DFT results

1. (110)-oriented BiHf2InPd2 surface [I-42d], terminated by BiHf2InPd2 over BiHf2InPd2: r²SCAN tensile surface stress averaged over directions 1.3 N/m
2. (001)-oriented Mg2O8Te3 surface [C2/c], terminated by O over Te: r²SCAN tensile surface stress averaged over directions 0.0 N/m
3. (001)-oriented Fe2LaP2 surface [I4/mmm], terminated by half a plane of La over P: r²SCAN tensile surface stress averaged over directions -0.1 N/m
4. (001)-oriented CuSbSe surface [Pnma], terminated by SbSe over Cu: r²SCAN tensile surface stress averaged over directions -0.2 N/m
5. (110)-oriented BaRh2 surface [Fd-3m], terminated by half a plane of Rh over BaRh: r²SCAN tensile surface stress averaged over directions 0.4 N/m
6. (100)-oriented Bi12O20Sn surface [I23], terminated by 2 O over 2 O and 4 Bi: r²SCAN tensile surface stress averaged over directions -0.6 N/m
7. (0001)-oriented Ba2La2O12W2Zn surface [R-3], terminated by Ba over 3 O: r²SCAN tensile surface stress averaged over directions -0.1 N/m
8. (010)-oriented NTaTi surface [Pnma], terminated by NTaTi over NTaTi: r²SCAN tensile surface stress averaged over directions 3.4 N/m